TiReS₂Se₂ (Pm), -1% biaxial strain parallel to (001) by PBE+D3(BJ) => density of states within about 0.4 eV of the Fermi level 0.450 states/eV per atom, energy relative to the unstrained cell 2.154 meV/atom, mean in-plane stress, positive in tension -1.752 GPa
cadmium metastannate (R32), -3% biaxial strain parallel to (0001) by PBEsol => volume 12.5 Å³ per atom
ordered In₀.₅Ga₀.₂₅Al₀.₂₅As (Cm), lattice fixed to that of In₂GaAlP₄ by r2SCAN => lowest optical phonon at the zone centre (negative if imaginary) 35.85 cm⁻¹, mean electronic relative permittivity 9.931, long-wavelength refractive index (mean over directions) 3.151
InGa₅Te₅Se, sheet, isotropic in-plane strain of +2.25% by PBEsol (remark: doubtful) => ionization potential 5.34 eV